Simulation summary

Within Tersoff (force field), GeSi3 (space group R3m) is found to have an average volume per atom of 20.6 A^3/atom.
Ga4Se3S (space group P3m1) (-3.6% isotropic strain within the (0001) plane) was studied in SevenNet-l3i5+D3(BJ) (machine-learned potential), where its strain energy equals 25.18 meV per atom and its average in-plane stress (tensile positive) equals -4.926 GPa.
Within DFT-r2SCAN, Co3PdB2 (space group Fmm2) (ferromagnetically ordered) (remark: doubtful: it includes the strain energy of another functional's geometry) is found to have a ΔH_f of -0.05 eV/atom.
Cd3Cu5O8 (space group Imm2) was studied in PBE+D3(BJ), where its average volume per atom equals 12.7 A^3/atom.
Within DFT-PBEsol, BaSnHf2O6 (space group P4/mmm) is found to have a ΔH_f of -2.93 eV/atom.
Pt2Ni2Ga3Al3 (space group Pm) was studied in DFT-PBE (remark: without LO-TO splitting), where its maximum zone-center phonon frequency (no LO-TO splitting) equals 361 cm⁻¹.
Within r2SCAN+D3(BJ), As2STe2 (space group Cm) is found to have a calculated E_g (direct) of 0.512 eV.
Within DFT (LDA), VSi (space group Cmmm) is found to have a lowest zone-center optical phonon frequency (negative if imaginary) of -60.02 cm⁻¹.